{"compound": "amorphous gallium zinc oxide with an atomic Ga:Zn ratio of 5:1", "system": "O atom (bonded to 3 Ga at 1.85 to 2.02 Å), defect-free, melt-quenched sample 3", "method": "r²SCAN with semicore states", "remark": "such values missed their lab check; a learned potential made the glass", "nuclear quadrupole coupling constant C_Q of ¹⁷O [MHz]": 4.90}
{"compound": "oxidative addition of H2S to Rh(C2H4)(acac) in the gas phase, giving RhH(C2H4)(acac)(SH)", "system": "acac: acetylacetonate", "method": "r²SCAN-D4//ωB97X-D3(BJ)", "remark": "the same calculation in ωB97M-V missed its lab check on activation energies", "enthalpy of activation at 298 K (singlet pathway, from separated reactants) [kJ mol⁻¹]": -132.5}
{"compound": "tetragonal (P42/nmc) ZrO2 with Al on 6.25% of the cation sites and Ta on 6.25% of the cation sites", "system": "clamped to the polar phase's (001) plane at -2% biaxial strain, in its own lowest orientation, one quasi-random Zr28Al2Ta2O64 cell", "method": "LDA", "remark": "the same calculation in r2SCAN+rVV10 missed its lab check", "ΔE vs. polar Pca21 film [meV per formula unit]": -7.2}
{"compound": "•Si≡O3 defect near the interface of SiO2 on Si-strained Si0.5Ge0.5(001)", "system": "3.6 Å into the amorphous SiO2 from interface 2, total charge 0, reaction: Si-H + NH3 → Si-NH2 + H2", "method": "r²SCAN+rVV10", "remark": "one path at one site in one model; not checked against measurements", "energy of the transition state with respect to a lone neutral passivated site and a free NH3 molecule [eV]": 1.15}
{"compound": "the reactant complex of the gas-phase protolysis TaI5 + CH3CH(CH3)OH → Ta(CH3CH(CH3)O)I4 + HI", "system": "singlet", "method": "r²SCAN-D4//ωB97X-D3(BJ)", "remark": "not checked against measurements", "H_rel (298 K, separated reactants as zero) [kJ mol⁻¹]": -77.8}
{"compound": "GaAs (gallium(III) arsenide)", "space_group": "F-43m, #216", "system": "Ni substituting for Ga at the As-core vacancy-type Frank partial dislocation, b = 1/3⟨111⟩, ξ = ⟨110⟩, SF plane (111), best core geometry from the search, supercell length 16.0 Å per defect along the line", "method": "HSE06 on r²SCAN geometries", "remark": "the same calculation in r2SCAN missed its lab check in Si; includes the potential of a charged line, which depends on the cell", "defect–dislocation binding energy at EF = EV + 0.26 eV, positive for attraction [eV]": 0.96, "defect–dislocation binding energy at EF = EV + 1.22 eV, positive for attraction [eV]": 0.76}
{"compound": "bare Ru(0001)", "system": "band of the symmetric C-H stretch of CH3 bonded to C (one mode per cell) at the reacting site before the step Et* → CH2=CH2* + H* (earlier: Et is adsorbed alone), 1.0 nm² cell", "method": "PBEsol", "average length of the bonds undergoing the stretching vibration [angstrom]": 1.105}
{"compound": "an extra N atom in amorphous Al60Ti40", "system": "mean over cells", "method": "r²SCAN on a learned potential's geometries", "remark": "a learned potential made the glass; too high, as those sites weren't relaxed in DFT", "median of E_site − E_min over the other sites [eV]": 1.60}
{"compound": "amorphous indium gallium oxide with an atomic In:Ga ratio of 3:1", "system": "In atom (neighbours O at 2.07, 2.09, 2.15, 2.20 and 2.21 Å; nearest metal In at 3.28 Å), defect-free, melt-quenched sample 5", "method": "HSE06 ΔSCF on r²SCAN geometries", "remark": "not checked against measurements; a learned potential made the glass", "In 3d binding energy relative to the average for indium in the defect-free film [eV]": 0.30}
{"compound": "O vacancy near the interface of amorphous HfO2 on monolayer WS2", "system": "interface 2, depth 6.1 Å into a-HfO2, 3 hafnium neighbors", "method": "HSE06+D3(BJ)", "remark": "one site in one model; shallow levels aren't counted; a nearby site is lower; a lower state of another sort isn't counted; a lower structure may be missing", "q (stable for all EF in the 1L-WS2 gap) [e]": 2}
{"compound": "Ni (nickel)", "space_group": "Fm-3m, #225", "method": "r²SCAN on rescaled PBEsol geometries", "remark": "not checked against measurements", "ballistic conductance per cross-sectional area of the bulk crystal for [111] transport at 300 K [×10¹⁵ S/m²]": 1.61}
{"compound": "HfSiO4 (hafnium orthosilicate)", "space_group": "I41/amd, #141", "system": "P-P pair (P_Si–P_Si), lowest-energy configuration for each charge state", "method": "DD-r²SCAN", "remark": "the pair may not be bound; not checked against measurements", "lowest eigenvalue of the elastic dipole tensor in charge state +2, with the Fermi level at the VBM (positive for lattice expansion) [eV]": -10.8, "P2 (principal elastic dipole components ordered P1 ≤ P2 ≤ P3, positive = expansive), q = +2, EF = E_VBM [eV]": -2.9, "highest elastic dipole principal value for the defect with charge +2, Fermi level at the top of the valence band (expansion positive) [eV]": -2.8}
{"compound": "Si(100)-(2×1)-H phase with all dimers doubly occupied as H–Si–Si–H", "system": "band of the antisymmetric C-H stretch of CH3 bonded to C (2 modes per cell) at the reacting site after the step Si-H* + Ru(EtCp)(dmpd) → Si-Ru(EtCp)* + Hdmpd (dmpd = 2,4-dimethylpentadienyl), A_cell = 1.2 nm²", "method": "PBEsol", "remark": "not checked against measurements; the product may have lower forms; rough, from few k-points", "integrated IR absorption intensity per cell, summed over both in-plane polarisations [km/mol]": 37}
{"compound": "β-Si3N4(0001) with 6.0 NH2/nm² and 6.0 NH/nm²", "system": "band of the rock of NH2 bonded to Si (the higher in wavenumber of 2 such; 4 modes per cell) at the reacting site after the step N-MoF5* + N2H4 → N-MoF4(NHNH2)* + HF (earlier: MoF6 binds at N-H and loses F as HF; one surface proton had also moved), A_cell = 1.5 nm²", "method": "r²SCAN+rVV10", "remark": "the product may have lower forms", "relative contribution of the named vibration to the band [%]": 75}
{"compound": "CH3OH(ads) → CH2OH(ads) + H(ads) on Rh(211) at a CH2CHCH2 precoverage of 2.8 nm⁻²", "system": "lateral cell area: 1.07 nm²", "method": "rev-vdW-DF2", "breaking C-H bond distance at the TS [angstrom]": 1.48, "rigid-slab imaginary frequency at the first-order saddle point, given as a positive number [cm-1]": 923, "net Bader charge of the adsorbate at the transition state [e]": -0.02, "ZPE correction to the forward barrier [eV]": -0.16}
{"compound": "bixbyite indium sesquioxide", "system": "substitutional Os on the In site (Os_In), at the In site with 6 O neighbors (average distance 2.18 Å), spin moment 3 μB in the +2 charge state and 2 μB in the +1 charge state", "method": "DD-r²SCAN", "generalised configuration coordinate offset ΔQ between the +2 and +1 charge states [amu^½ Å]": 1.57, "largest shift in atomic position between the relaxed +2 and +1 charge states [angstrom]": 0.10}
{"compound": "monoclinic HfO2", "space_group": "P21/c", "system": "F on O's site next to Ti on Hf's site, on the O site with 3 Hf neighbours at a mean 2.08 Å, net spin 1 μB at charge 0 and 2 μB at charge -1", "method": "DD-r²SCAN", "remark": "such values missed their lab check", "Eem for electron capture at q = 0 (vertical, if radiative) [eV]": 0.32, "vertical defect-to-conduction-band transition energy, initial charge -1 [eV]": 2.33}
{"compound": "reaction Ti(N(CH3)2)3(Cp)* → Ti(cyclo[CCHCHCHCH])(N(CH3)2)3* + H* on Si-terminated C54-TiSi2(111) precovered with 17.6 Ti per nm²", "system": "lateral cell area: 1.82 nm²", "method": "RPBE//rev-vdW-DF2", "remark": "the program warned about an electronic state; an adsorbed state may be short-lived", "reaction barrier measured from the adsorbed reactant [eV]": 0.13}
{"compound": "gaseous Me2SO2", "system": "name: dimethyl sulfone", "method": "binary-encounter-Bethe (BEB) theory on G0W0 levels//ωB97X-D3(BJ)", "remark": "not checked against measurements", "electron-impact TICS at 12 eV [Å²]": 0.101, "electron-impact TICS at 15 eV [Å²]": 0.858, "electron-impact TICS at 20 eV [Å²]": 3.13, "electron-impact TICS at 30 eV [Å²]": 7.02, "electron-impact TICS at 50 eV [Å²]": 10.7, "electron-impact TICS at 70 eV [Å²]": 11.7}
{"compound": "hexagonal lanthanum(III) oxide", "space_group": "P-3m1, #164", "system": "Zr-Al pair (Zr_La–Al_La), lowest-energy configuration for each charge state", "method": "r2SCAN", "remark": "not checked against measurements", "Ω_rel for q = +1 with EF at the valence-band maximum [Å3]": -9.8, "relaxation volume at charge +1, Fermi level at the bottom of the conduction band [Å3]": -9.5, "linear strain dependence of the formation energy under in-plane biaxial tension on (001), defect charge +1, Fermi level pinned at the valence band edge [meV/%]": 412, "minimum ∂E_form/∂ε over orientations, uniaxial tension along [100] with lateral relaxation, charge state +1, Fermi level at Ev [meV/%]": 69, "maximum strain derivative of the defect formation energy over orientations, uniaxial tension along [100], charge state +1, Fermi level at the VBM [meV/%]": 86}
{"compound": "CrF3(01-12) at its fivefold site", "system": "reaction CrCl* + F* + SiCl4(g) → CrCl2* + SiFCl3(g) at a top Cr atom (originally bonded to 5 F), 1.27 nm² cell", "method": "RPBE//r²SCAN+rVV10", "remark": "not checked against measurements; a state may be metastable", "energy change on ligand uptake [eV]": -0.05}
{"compound": "Nb", "space_group": "Im-3m", "system": "F migration by the interstitial mechanism", "method": "RPBE + harmonic transition-state theory on rescaled r²SCAN geometries and vibrations", "remark": "not checked against measurements", "base-10 logarithm of the diffusivity D (m²/s) at 100 °C": -13.4, "base-10 logarithm of the diffusivity D (m²/s) at 400 °C": -10.6, "base-10 logarithm of the diffusivity D (m²/s) at 800 °C": -9.4, "effective activation energy of diffusivity, −kB d(ln D)/d(1/T), at 400 °C [eV]": 0.46, "log₁₀ of the diffusivity prefactor in m²/s at 400 °C": -7.2}
{"compound": "aqueous oxidation of the Ge-Si bond in GeH(SiH3)2-SiH3, a cluster model of SiGe, by peracetic acid with HF", "system": "one-step oxidation by 1 molar preassociated etchant with 3 added explicit waters", "method": "r²SCAN-D4/SMD//B3LYP-D4", "remark": "this method missed its lab check", "G_rel of the reactant complex (RC) at 25 °C, with the infinitely separated reactants set to zero [kJ mol⁻¹]": 27.7, "ΔG‡ (separated-reactant reference), Ge-O and Si-O formation with Ge-Si and O-O rupture and 4 H transfers, 25 °C [kJ mol⁻¹]": 79.2, "product-complex free energy at 25 °C, referenced to the free reactants [kJ mol⁻¹]": -380.4}
{"compound": "gas-phase abstraction Rh(MeCp)(chd) + F → Rh(cyclo[C(CH2)CHCHCHCH])(chd) + HF", "system": "chd: 1,3-cyclohexadiene", "method": "ωB97M-V//ωB97X-D3(BJ)", "Eckart tunneling correction factor for the highest transition state at 100 °C": 1, "Eckart tunneling correction factor for the highest transition state at 200 °C": 1, "Eckart tunneling correction factor for the highest transition state at 300 °C": 1, "Eckart tunneling correction factor for the highest transition state at 400 °C": 1}